In2GaAs3 (space group Imm2) was studied in DFT (LDA), where its atomic volume equals 26 Å^3/atom.